DFT results

| compound | case | functional | remark | segregation energy to the free surface, referenced to a substitutional solute in bulk Ru, most favourable site on either fracture surface (negative favours segregation) [eV] |
|---|---|---|---|---|
| Ge atom at the [1-210]-axis symmetric tilt grain boundary on the (10-12) plane of hcp Ru | 1 solute atom per 0.69 nm² | r²SCAN | not checked against measurements | -2.31 |